Simulation summary

According to r2SCAN with half a core hole, an O atom (of a hydroxyl; neighbours Ga at 1.85 Å (which has 4 O), Zn at 2.00 Å (4 O); H at 0.974 Å; 0.97 Å from the defect) at interstitial H (charge +1; as a hydroxyl; nearest metals Ga at 2.4 Å, Zn at 2.5 Å, Ga at 3.2 Å, Ga at 3.3 Å and In at 3.4 Å) in amorphous InGaZnO4 generated with a cooling rate of 270 K/ps (1 eV broadening, energy scale calibrated to ZnO's measured peak) (remark: not checked against measurements; a learned potential made the glass) has an O K-edge XAS cross section at the maximum of the sole peak of 1.50 Mb.
At the LAK with a full core hole on r2SCAN geometries level, an O atom (neighbours Ga at 1.84 Å (which has 5 O), Ga at 1.87 Å (4 O)) in amorphous 2:3:1 indium-gallium-zinc oxide (defect-free, quenched sample 5, 1 eV broadening, energy scale calibrated to ZnO's measured peak) (remark: not checked against measurements; a learned potential made the glass) shows an O K-edge XAS peak cross-section (1st of 3 peaks) of 1.39 Mb, a σ_peak (O K-edge, 2nd of 3 peaks) of 0.64 Mb and an O K-edge XAS peak height (absolute cross section, 3rd of 3 peaks) of 0.41 Mb.
At the r2SCAN with half a core hole level, an O atom (neighbours Zn at 1.94 Å (which has 4 O), Ga at 1.95 Å (5 O), Zn at 2.00 Å (5 O), Zn at 2.06 Å (5 O)) in a-Ga-Zn-O (cation ratio Ga:Zn = 1:2) (defect-free, quenched sample 3, 1 eV broadening, energy scale calibrated to ZnO's measured peak) (remark: not checked against measurements; a learned potential made the glass) shows an O K-edge XAS peak cross-section (1st of 2 peaks) of 1.25 Mb and a σ_peak (O K-edge, 2nd of 2 peaks) of 0.90 Mb.
At the r2SCAN with a full core hole level, an O atom (neighbours Ga at 1.80 Å (which has 4 O), Ga at 1.90 Å (6 O), Zn at 1.99 Å (4 O)) in a-Ga-Zn-O (cation ratio Ga:Zn = 2:1) (defect-free, quenched sample 2, 1 eV broadening, energy scale calibrated to ZnO's measured peak) (remark: not checked against measurements; a learned potential made the glass) shows an O K-edge XAS peak cross-section (1st of 2 peaks) of 1.27 Mb and a σ_peak (O K-edge, 2nd of 2 peaks) of 0.80 Mb.